[HSE06 on r2SCAN geometries] silicon in Fd-3m, substitutional Sb on the Si site at the 90° Shockley partial dislocation, Burgers vector 1/6⟨112⟩, line along ⟨110⟩, glide plane (111), core structure: glide set, with the double-period reconstruction, one defect per 15.4 Å of line (remark: not checked against measurements): lowest-formation-energy charge state in the dislocation core, E_F at midgap = 1 e, lowest-formation-energy charge state in the bulk crystal, E_F at midgap = 1 e
[HSE06 on r2SCAN geometries] extra Cu atom in organosilicate glass (SiCOH) with one methyl group to each Si, Fermi energy at midgap (remark: not checked against measurements; the glass is a bond-switching model): charge state with the lowest formation energy = 1 e
[HSE06 on r2SCAN geometries] Na interstitial in a-Nb2O5, Fermi energy at midgap (remark: not checked against measurements; a learned potential made the glass): charge state with the lowest formation energy = 1 e
[r2SCAN+rVV10 on r2SCAN geometries] K interstitial in a-GeO2, Fermi energy at midgap (remark: not checked against measurements; a learned potential made the glass): charge state with the lowest formation energy = 1 e
[HSE06 on r2SCAN geometries] an extra Ru atom in amorphous La2O3, Fermi level at mid-gap (remark: not checked against measurements; a learned potential made the glass): charge state with the lowest formation energy = 3 e
[DFT (r2SCAN)] an extra K atom in organosilicate glass (SiCOH) with two methyl groups to three Si, Fermi level at mid-gap (remark: not checked against measurements; the glass is a bond-switching model): charge state with the lowest formation energy = 1 e
[HSE06 on r2SCAN geometries] borosilicate glass (4 B : 15 Si) with a single Ru interstitial, Fermi energy at midgap (remark: not checked against measurements; the glass is a bond-switching model): charge state with the lowest formation energy = 1 e
[DD-PBE0 on r2SCAN geometries] Al interstitial in a-Zr2Al2O7, Fermi energy at midgap (remark: not checked against measurements; a learned potential made the glass): charge state with the lowest formation energy = 3 e
[r2SCAN+rVV10 on r2SCAN geometries] interstitial Cu atom in a-SiO2 with an OH:Si ratio of 1:6, Fermi energy at midgap (remark: not checked against measurements; the glass is a bond-switching model): charge state with the lowest formation energy = 1 e
[HSE06 on r2SCAN geometries] Na interstitial in a-SrTiO3, Fermi energy at midgap (remark: not checked against measurements; a learned potential made the glass): charge state with the lowest formation energy = 1 e
[r2SCAN+rVV10 on r2SCAN geometries] an extra In atom in amorphous Si4O5N2, Fermi level at mid-gap (remark: not checked against measurements; a learned potential made the glass): charge state with the lowest formation energy = 1 e
[r2SCAN+rVV10 on r2SCAN geometries] extra molybdenum atom in H-free silicon oxycarbide glass containing 9% C, Fermi energy at midgap (remark: not checked against measurements; the glass is a bond-switching model; no lower charge was tried): charge state with the lowest formation energy = 0.00 e
[DFT (r2SCAN)] additional K atom dissolved in a-SiC:H (42% H), Fermi energy at midgap (remark: not checked against measurements; the glass is a bond-switching model): charge state with the lowest formation energy = 1 e
[PBEsol on r2SCAN geometries] In interstitial in a-SiO2, Fermi energy at midgap (remark: not checked against measurements; a learned potential made the glass): charge state with the lowest formation energy = 1 e
[PBEsol on r2SCAN geometries] additional Li atom dissolved in a-SiC:H (42% H), Fermi energy at midgap (remark: not checked against measurements; the glass is a bond-switching model): charge state with the lowest formation energy = 1 e
[DD-PBE0 on r2SCAN geometries] interstitial Zn atom in porous organosilicate glass (SiCOH) with two methyls per three Si atoms, Fermi energy at midgap (remark: not checked against measurements; the glass is a bond-switching model; no lower charge was tried): charge state with the lowest formation energy = 0.00 e
[DFT (r2SCAN)] Cd interstitial in a-SiO2, Fermi energy at midgap (remark: not checked against measurements; a learned potential made the glass; no lower charge was tried): charge state with the lowest formation energy = 0.00 e
[HSE06 on r2SCAN geometries] Ge in Fd-3m, Hf on Ge's site at the 30° Shockley partial, Burgers vector 1/6⟨112⟩, line along ⟨110⟩, glide plane (111), core structure: glide set, with its core atoms paired along the line, one defect per 16.1 Å of line (remark: not checked against measurements; an electronic state is unsure): lowest-formation-energy charge state in the dislocation core, E_F at midgap = 0.00 e, lowest-formation-energy charge state in the bulk crystal, E_F at midgap = 0.00 e
[HSE06 on r2SCAN geometries] Al interstitial in a-Si2N2O, Fermi energy at midgap (remark: not checked against measurements; a learned potential made the glass; the guest binds to a flaw of the glass in some cells): charge state with the lowest formation energy = 1 e
[HSE06 on r2SCAN geometries] Li interstitial in a-Ga2O3, Fermi energy at midgap (remark: not checked against measurements; a learned potential made the glass): charge state with the lowest formation energy = 1 e
[DD-PBE0 on r2SCAN geometries] an extra K atom in amorphous Y2O3, Fermi level at mid-gap (remark: not checked against measurements; a learned potential made the glass): charge state with the lowest formation energy = 1 e
[PBEsol on r2SCAN geometries] Li interstitial in a-In2O3, Fermi energy at midgap (remark: not checked against measurements; a learned potential made the glass): charge state with the lowest formation energy = 1 e
[r2SCAN+rVV10 on r2SCAN geometries] Tl interstitial in a-Si3N4, Fermi energy at midgap (remark: not checked against measurements; a learned potential made the glass; the guest binds to a flaw of the glass in some cells): charge state with the lowest formation energy = 1 e
[DD-PBE0 on r2SCAN geometries] an extra Sr atom in amorphous SiO2, Fermi level at mid-gap (remark: not checked against measurements; a learned potential made the glass): charge state with the lowest formation energy = 2 e
[HSE06 on r2SCAN geometries] silicon carbide in P6_3mc, C-site N at the C-core 30° partial (Shockley type, basal plane), 4H polytype, Burgers vector 1/3⟨1-100⟩, line along ⟨11-20⟩, glide plane (0001), core structure: glide set, with its core atoms paired along the line, one defect per 12.3 Å of line (remark: not checked against measurements): lowest-formation-energy charge state in the dislocation core, E_F at midgap = 0.00 e, lowest-formation-energy charge state in the bulk crystal, E_F at midgap = 1 e, (+1/0) transition level above the bulk valence band maximum for the defect at the dislocation core = 0.66 eV, (0/-1) transition level above the bulk valence band maximum for the defect at the dislocation core = 1.75 eV
[r2SCAN+rVV10 on r2SCAN geometries] Li interstitial in a-Zr2Al2O7, Fermi energy at midgap (remark: not checked against measurements; a learned potential made the glass): charge state with the lowest formation energy = 1 e
[PBEsol on r2SCAN geometries] single K interstitial in a-C:H with 36% H content, Fermi energy at midgap (remark: not checked against measurements; the glass is a bond-switching model): charge state with the lowest formation energy = 1 e
[DFT (r2SCAN)] one excess Ge atom in hydrogenated a-SiCN at 39 at.% H, Fermi energy at midgap (remark: not checked against measurements; the glass is a bond-switching model; no lower charge was tried): charge state with the lowest formation energy = 0.00 e
[DFT (r2SCAN)] an extra Tl atom in amorphous SiO2, Fermi level at mid-gap (remark: not checked against measurements; a learned potential made the glass): charge state with the lowest formation energy = 1 e
[PBEsol on r2SCAN geometries] an extra Cu atom in hydrogenated amorphous silicon carbonitride (SiCN:H) with 21% H, Fermi level at mid-gap (remark: not checked against measurements; the glass is a bond-switching model; charge or spin leaves the guest in some cells; the guest binds to a flaw of the glass in some cells): charge state with the lowest formation energy = 0.00 e
[DD-PBE0 on r2SCAN geometries] Ge interstitial in a-SiO2, Fermi energy at midgap (remark: not checked against measurements; a learned potential made the glass; no lower charge was tried): charge state with the lowest formation energy = 1 e
[r2SCAN+rVV10 on r2SCAN geometries] Ni interstitial in a-CaMgSi2O6, Fermi energy at midgap (remark: not checked against measurements; a learned potential made the glass): charge state with the lowest formation energy = 1 e